{"formula": "Cd4Sb2Se", "sg": "I4/mmm", "case": "on the lattice of Cd4Sb2S", "xc": "DFT (r2SCAN)", "density of states within about 0.2 eV of the Fermi energy [states/eV per atom]": 0.383}